DFT results

lithium ruthenium phosphide (LiRu₂P) [Cmcm, no. 63] | MACE-MPA-0 (machine-learned potential) (remark: doubtful: it relaxed to a cell whose proportions differ from the given one's by over 8%) | Hill shear modulus 65.08 GPa | aggregate Young's modulus Y (VRH) 172.6 GPa | Poisson's ratio (Voigt–Reuss–Hill average) 0.326 | v_L (polycrystal) 5.716 km/s | transverse acoustic velocity v_T in polycrystalline form 2.903 km/s | Debye temperature (elastic) 413.0 K
gallium hydride (Ga₅H₉) [I4mm, no. 107], at 1 GPa | r2SCAN+D3(BJ) | absorption edge at α = 10 μm⁻¹ 3.031 eV | reflectivity R(λ = 589 nm) 17.72 % | RI at 589 nm 2.454 | extinction coefficient at 589 nm 0.000 | RI at 193 nm 1.496 | extinction coefficient at 193 nm 1.501
Rh₄CuAl₅ intermetallic [P4/mmm, no. 123], -1.2% biaxial strain in the (001) plane | HSEsol (remark: doubtful) | DOS within ~0.2 eV of E_F 0.150 states/eV per atom
A15 Cr₃Ge, -3% biaxial strain in the (111) plane | DFT (PBEsol) (remark: doubtful: the average over energy may be far from the value at the Fermi level itself, and can even change the other way) | DOS within ~0.2 eV of E_F 0.724 states/eV per atom
hafnium niobium tin sulfide (Hf₂NbSnS₈) [P2/m, no. 10], +2% uniaxial strain along [001] | r2SCAN+D3(BJ) | volume per atom 22.0 Å³/atom
Ni2RhAl5 [Imm2] | AM05 (remark: doubtful: it includes the strain energy of another functional's geometry) | heat of formation -0.51 eV per atom
SiGeC₂ [P3m1, no. 156], at 2 GPa | GFN1-xTB (tight binding) | orientationally averaged effective hole mass (harmonic average) 0.795 m₀
Sc₄IrAu₂Zn intermetallic [R3̄m, no. 166] | DFT (PBEsol) | volume per atom 18.1 Å³/atom